Simulation summary

monoclinic bismuth iron molybdate (C2/c); PBE+D3 (remark: D3 may have made this false; in its own antiferromagnetic order); total magnetic moment per atom 0.00 μB/atom